{"formula": "amorphous InGaZnO4", "case": "O atom (bonded to 2 In, 1 Ga and 1 Zn at 1.85 to 2.49 Å), pristine structure from quench run 1", "xc": "HSE06 on r2SCAN geometries", "remark": "such values missed their lab check; a learned potential made the glass", "C_Q(¹⁷O) [MHz]": 3.48}